Simulation summary

Within HSE06, the C_{O}–Al_{Hf} center in ordered Hf0.5Zr0.5O2 [No. 7] (polar orthorhombic phase, Hf and Zr in alternate (001) planes, charge 0, spin 1/2, on the O site with 2 Hf and 1 Zr at a mean 2.11 Å, about C1 symmetry, nucleus: O with 1 Hf at 2.03 Å and 2 Zr at 2.04 to 2.13 Å, 3.06 Å from the atom with the most spin) is found to have a p-orbital spin population in the atom's PAW sphere of 0.008 electrons.